HSE06 hybrid DFT predicts that monoclinic Li4SiGeS6 [Cm] has a calculated band gap of 2.39 eV. DD-PBE0 gives monoclinic Mn2Sr2BaSi4O14 [C2] a calculated largest eigenvalue gap in the neighborhood of the Fermi level of 4.684 eV, a calculated energy of the lowest unoccupied state relative to the highest occupied state of 4.684 eV and a largest single-site spin moment (m_max) of 3.493 μB. HSE06 hybrid DFT gives a neutral vacancy on the oxygen sublattice (3-fold site) in tetragonal strontium tantalum niobium oxide (SrTa2Nb2O6) [P4/mmm] (33-atom cell, from the pure elements) (remark: doubtful: it includes the strain energy of another functional's geometry) an E_form of 6.35 eV. HSE06+D3(BJ) gives a two-dimensional crystal of tetragonal Ni5SiSe2 [I4/mmm] (1 layer) (remark: doubtful: it includes the strain energy of another functional's geometry) a ΔEf of -0.33 eV atom⁻¹. BEEF-vdW predicts that trigonal AlGa7Te3Se5 [P3m1] has a GH of 10.90 GPa, an isotropic Young's modulus in the Voigt–Reuss–Hill (VRH) scheme of 27.35 GPa, a C11 of 69.55 GPa and a C12 of 16.64 GPa. DFT (PBEsol) gives a neutral Si-on-Ir antisite in LaIrSiP [P4/nmm] (32-atom cell) a density of states N(E) averaged over approximately EF ± 0.4 eV of 0.371 states/eV per atom. DFT (PBEsol) predicts that rhombohedral CrGaInScO6 [R3] has a ΔEf of -2.24 eV atom⁻¹. DFT (PBEsol) predicts that a thin film exposing the (110) face of titanium ruthenium silicide (TiRu2Si) (about 15 Å thick, with Ge for the outermost Si) has a density of states N(E) averaged over approximately EF ± 0.2 eV of 0.322 states/eV per atom. r2SCAN+D3(BJ) gives a sheet of Mo2S2SeTe [Pm] (2 layers) (remark: doubtful) an E_vac − E_CBM of 3.80 eV. rVV10 predicts that monoclinic Hf2VSe2S4 [C2/m] has a mean atomic volume of 22.2 Å³ per atom. DFT (PBEsol) gives a neutral vacancy on the nickel sublattice in hexagonal Ni6Pt2LaCaB2 [P6/mmm] (36-atom cell, from the pure elements) an E_form of 2.01 eV. r2SCAN+SOC predicts that silicon at the germanium position in cubic scandium ruthenium germanide (Sc4Ru7Ge6) [Im-3m] (1 in 12) has a density of states N(E) averaged over approximately EF ± 0.4 eV of 0.704 states/eV per atom.